DFT results

Task: estimate the LDA result for trigonal TiPtS2Se2 in P3m1, #156.
Answer: volume 18.9 Å³ per atom

Q: What does HSE06 give for hexagonal ScCdGa in P-6m2, #187?
A: The density of states within about 0.2 eV of the Fermi level is 0.467 states/eV per atom, the mean Fermi velocity is 6.432 10⁵ m/s, the shear modulus (Hill average) is 49.12 GPa, the Young's modulus (Hill average) is 121.8 GPa, the elastic constant C11 is 152.6 GPa and the elastic constant C12 is 58.60 GPa.

Task: estimate the PBEsol result for triclinic Li2CaMgBrCl5 in P1, #1.
Answer: energy of formation -2.01 eV per atom

Q: What does LDA give for tetragonal HfS in I41md, #109?
A: The lowest optical phonon at the zone centre (negative if imaginary) is 130.1 cm⁻¹.

Q: What does LAK give for tetragonal In2Al2SbAs3 in P-4m2, #115?
A: The mean electron mass is 0.07 electron masses.

Task: estimate the r2SCAN result for tetragonal YC2 in I4/mmm (+2% biaxial strain in the (001) plane, other dimensions held) (remark: without LO-TO splitting).
Answer: top optical phonon 1682 cm⁻¹

Task: estimate the PBEsol result for MnBi2 in Pnnm (on the lattice of MnSb2).
Answer: net moment 0.35 μB per atom

Q: What does PBEsol give for SrSbAs2 in C2/m?
A: The highest zone-centre vibration of the computed cell is 226.6 cm⁻¹ and the energy of mixing from SrSb3 and SrAs3 in the C2/m structure is 14.93 meV/atom.